DFT results

* Al(111)/w-Al₀.₆₇Sc₀.₃₃N(0001)/Al(111) capacitor in short circuit, 8 cation planes thick, ordered alloy with zigzag chains of the rarer cation, fcc Al strained to fit the film, abrupt single-domain model, with 1 N removed and 1 O added for each outermost cation at its top interface, polarized away from the top interface, planes counted from the interface that the polarization points away from: r²SCAN+rVV10 (remark: not checked against measurements) out-of-plane polar shift between the cation and anion sublattices at cation layer 8 0.56 Å
* amorphous In-Ga-O with In:Ga = 1:1, In atom (bonded to 5 O; 3.50 Å from the defect) at interstitial H (charge -1; as a hydroxyl; nearest metals Ga at 2.5 Å, In at 2.6 Å, Ga at 2.8 Å, In at 3.2 Å and In at 3.3 Å): LAK on r²SCAN geometries (remark: such values missed their lab check, which had only other elements; a learned potential made the glass; metals trap two of the electrons, and in HSE06 such forms are almost never as stable as charge +1) ¹¹⁵In NMR quadrupolar coupling parameter C_Q -158 MHz
* gas-phase reaction Al(iPr-amd)I2 → Al(CH3)I2 + CH3CH(CH3)NC(CH3)NCHCH3, iPr-amd: N,N'-diisopropylacetamidinate: rev-vdW-DF2//PBE0-D3(BJ) (remark: the same calculation in ωB97M-V missed its lab check on main-group barriers; the saddle lies below the separated products; a bond opens before this saddle, over an unknown barrier) Eyring activation enthalpy at 298 K (single step) 242.6 kJ/mol
* Ca-doped tetragonal (P42/nmc) Hf₀.₅Zr₀.₅O₂ with Ca on 3.12% of cation sites and compensating vacancies on 1.56% of O sites, Zr₁₆Hf₁₅CaO₆₃ SQS supercell, one configuration, matched to the polar phase's (111) plane at +1% biaxial strain, own lowest-energy orientation: HSE06 on r²SCAN+rVV10 geometries (remark: the same calculation in r2SCAN+rVV10 missed its lab check) energy above the polar Pca2_1 film 32.6 meV per formula unit
* RuCl(CO)₂/Ru(0001) adsorption system: optB88-vdW//rev-vdW-DF2 (remark: the same calculation in rev-vdW-DF2 missed its lab check) formation energy with Ru(s), CH₄(g), H₂O(g), HCl(g) and H₂(g) as reference species 1.33 eV
* amorphous In-Ga-O with In:Ga = 3:1, In atom (with a share of the trapped electrons; neighbours O at 2.15, 2.18, 2.21 and 2.29 Å; nearest metal In at 3.12 Å; 3.82 Å from the defect) at interstitial H (charge -1; as a hydroxyl; nearest metals In at 2.6 Å, In at 2.6 Å, In at 3.2 Å, Ga at 3.2 Å and In at 3.3 Å): r²SCAN ΔSCF (remark: not checked against measurements; a learned potential made the glass; it may ionize in a larger cell; metals trap two of the electrons, and in HSE06 such forms are almost never as stable as charge +1; without the cell's charged background, about 0.2 eV higher per unit of positive charge) core-electron binding energy shift ΔCEBE of In 3d from the In mean in the defect-free film -0.26 eV
* In-Ga-Zn oxide (amorphous, 2:1:1 metal atomic ratio), O atom (bonded to 2 Ga and 2 Zn; 2.93 Å from the defect) at interstitial H (charge +1; as a hydroxyl; nearest metals Zn at 2.3 Å, Zn at 2.3 Å, In at 2.6 Å, Ga at 2.8 Å and In at 3.0 Å): HSE06 on r²SCAN geometries (remark: such values missed their lab check; a learned potential made the glass) ¹⁷O quadrupole coupling C_Q (eQV_zz/h) -2.34 MHz
* Ga-O cleavage by aqueous acetic acid in a Ga(OH)₂(H₂O)-OGa(OH)₂(H₂O) cluster representing Ga₂O₃, 1 M etchant, 3 more waters treated explicitly, bond from the metal to the incoming group forms first: r²SCAN-D4/SMD//B3LYP-D4 (remark: this method missed its lab check; the metal has fewer neighbors than in many solids, so may react far more easily than its film; the metal may hold too few waters; ωB97M-V's barriers on metals are below measured ones; forms with a further bridge, which can be much lower, were left out) Gibbs energy of activation at 25 °C taken as the largest increase from the reactants or any preceding minimum 42.7 kJ/mol, log10 of the reaction rate per bond in 1/s from the Eyring equation at 25 °C with 1 M etchant 5.3
* low-density amorphous structure of InGaZnO₄ at 5.53 grams per cubic centimetre, O atom (bonded to 1 In and 2 Ga; 3.97 Å from the defect) (the lower in coupling of 2 such) at interstitial H (charge +1; as a hydroxyl; nearest metals Zn at 2.3 Å, Zn at 2.4 Å, In at 2.5 Å, Ga at 2.7 Å and Ga at 3.4 Å): HSE06 on r²SCAN geometries (remark: such values missed their lab check; a learned potential made the glass) ¹⁷O quadrupole coupling C_Q (eQV_zz/h) 5.64 MHz
* amorphous Ga-Zn-O with Ga:Zn = 1:2, Zn atom (bonded to 4 O at 1.91 to 2.10 Å), no defects, quench #2: LAK on r²SCAN geometries (remark: such values missed their lab check; a learned potential made the glass; the sign means little, as η is near 1) zinc-67 quadrupolar coupling C_Q -22.4 MHz
* amorphous In-Zn-O with In:Zn = 2:1, O atom (bonded to 4 In; 3.25 Å from the defect) at an O vacancy (charge +2; the missing O was bonded to 4 In; nearest metals In at 2.0 Å, In at 2.1 Å, In at 2.3 Å, In at 2.6 Å and In at 3.4 Å): LAK on r²SCAN geometries (remark: such values missed their lab check; a learned potential made the glass) ¹⁷O quadrupole coupling C_Q (eQV_zz/h) -1.86 MHz
* product complex (PC) for the ligand exchange Zn(CH₃)₂(g) + AlCl₃(g) → Zn(CH₃)Cl(g) + Al(CH₃)Cl₂(g), spin-zero state: PW6B95-D3(BJ)//ωB97X-D3(BJ) (remark: not checked against measurements) H − H(separated reactants) at 298 K -129.6 kJ/mol
* electron-induced dipolar dissociation of gaseous BClI into Cl⁻ and BI⁺: CCSD(T)//ωB97X-D3(BJ) (remark: not checked against measurements) thermochemical threshold at 0 K 9.28 eV
* strontium–tungsten neutral-atom pair in isolation, state: lowest found, energy reference: free atoms: scalar-relativistic MP2 (remark: not checked against measurements; lacks spin-orbit coupling, which matters here; less sure, as one determinant describes the pair poorly) interatomic potential energy U(r) at r = 2.2 Å 1.525 eV
* the gas-phase reaction Zn(OEt)2 + H2S → Zn(OEt)(SH) + EtOH: CCSD(T)//PBE0-D3(BJ) (remark: not checked against measurements) ΔrH(298 K) -52.1 kJ/mol
* reactant complex of the gas-phase protolysis CuCl + CH3CH(CH3)OH → Cu(CH3CH(CH3)O) + HCl, spin-zero state: PW6B95-D3(BJ)//ωB97X-D3(BJ) (remark: not checked against measurements) H − H(separated reactants) at 298 K -124.9 kJ/mol